Calculated properties

Formula, Space group, Functional, Electronic specific heat coefficient γ calculated with r2SCAN [mJ/(mol K²)]
YB12, Fm-3m, r²SCAN with the coupling to phonons, 2.92
Mo3C2, Pnnm, r²SCAN with the coupling to phonons, 10.38
Ti2TaWC4, P2/m, r²SCAN with the coupling to phonons, 12.08
Nb2Ge, Pnma, r²SCAN with the coupling to phonons, 3.13
Tm4S3, R-3m, r²SCAN with the coupling to phonons, 8.61
In3S4, C2/m, r²SCAN with the coupling to phonons, 4.44
Ti4NbCN4, I4/mmm, r²SCAN with the coupling to phonons, 18.04
Li3MgSi4, C2, r²SCAN with the coupling to phonons, 7.34